With r2SCAN, we obtain for AuNiPt3Sc (space group R3m, #160) (remark: doubtful: the cell and its end members may not have kept one structure) an energy of mixing from ScNi4Au and ScPt4Au in the F-43m structure of -64.00 meV/atom.